{"compound": "Zn8S2Se3Te3", "space_group": "Pm", "method": "LDA", "calculated E_g (direct) [eV]": 0.261}
{"compound": "cubic perovskite strontium zirconium trioxide", "method": "r2SCAN0", "calculated E_g (direct) [eV]": 6.481}
{"compound": "tetragonal BaTiO3", "space_group": "P4mm", "system": "-1% uniaxial strain along [100]", "method": "LDA", "calculated E_g (direct) [eV]": 2.140, "observed": "unstrained BaTiO3 (tetragonal, P4mm): smallest direct gap 3.13 eV (single crystal, 298 K, from k^2 extrapolation, optical absorption edge)"}
{"compound": "hafnium(IV) silicate", "space_group": "F-43m", "method": "HSE06@PBE", "calculated E_g (direct) [eV]": 6.399}